{"formula": "initially bare bixbyite In2O3(111), after adsorbing 0.6 HBr per nm²", "case": "1.78 nm² cell", "xc": "r2SCAN+rVV10", "remark": "from a provisional projection", "mean ICOHP per Br-In bond, added Br with 2 In neighbors [eV]": -2.46, "mean Br-In bond order (ICOBI) for added Br bonded to 2 In": 0.38}